Crystal; System; Functional; Remark; Mixing energy relative to isostructural SnGeSb4Te8 and SnGeSb4Se8 sheets [meV/atom]
SnGeSb4Te4Se4; 2D sheet; r²SCAN; doubtful: it includes the strain energy of another functional's geometry; 15.62